DFT results

Task: estimate the HSE06 on r²SCAN geometries result for an H atom (neighbours In at 1.79 Å (which has 4 O), Zn at 2.22 Å (4 O), In at 2.27 Å (5 O); nearest O at 2.59 and 2.74 Å) at an O vacancy holding two H (charge +2; as one H on metal and a hydroxyl; the missing O was bonded to 2 In and 2 Zn; nearest metals In at 2.0 Å, In at 2.2 Å, Zn at 2.2 Å, Zn at 2.3 Å and Ga at 3.4 Å) in amorphous InGaZnO₄ with a low mass density of 5.24 g cm⁻³ (remark: such values missed their lab check, which had only other elements; a learned potential made the glass).
Answer: quadrupole coupling C_Q of ²H 0.051 MHz and field-gradient asymmetry η 0.24